DFT results

Task: estimate the PBEsol ΔSCF on r²SCAN+rVV10 geometries result for a surface O atom (bonded to Si, and to Si of the adsorbate; accepting an H bond from O; 0.1 Å above the adsorbate-free surface's top heavy atom) beside the adsorbed product of the step O-H* + SiH3(NiPr2) → O-SiH3* + HNiPr2 on α-quartz SiO2(0001) with a geminal silanol density of 9.7 nm⁻² (coverage 0.70 × 10¹⁴ cm⁻²) (remark: its lab check passed, but had no case like this; the product may have lower forms).
Answer: core-level O 1s binding energy (from the vacuum level of the adsorbate-free surface, calibrated to one measured line) 538.17 eV and core-level O 1s binding-energy shift (relative to the substrate's own line) 0.19 eV

Task: estimate the r²SCAN ΔSCF on r²SCAN+rVV10 geometries result for a surface O atom (bonded to H and Hf, and to Al of the adsorbate; 0.1 Å above the adsorbate-free surface's top heavy atom) beside the adsorbed product of the step O-AlMeCl* + H2O → O-AlCl(OH)* + CH4 (earlier: AlMe2Cl monomer binds at O-H and loses Me as CH4) on hydroxylated monoclinic HfO2(-111), with 2.3 terminal OH and 2.3 bridging OH per nm² (coverage 0.76 per nm²) (remark: its lab check passed, but had no case like this; the product may have lower forms).
Answer: core-level O 1s binding energy (from the vacuum level of the adsorbate-free surface, calibrated to one measured line) 537.72 eV, core-level O 1s binding-energy shift (relative to the substrate's own line) 2.52 eV, initial-state part of the O 1s shift (relative to the substrate's own line) 1.06 eV and final-state (screening) part of the O 1s shift (relative to the substrate's own line) 1.46 eV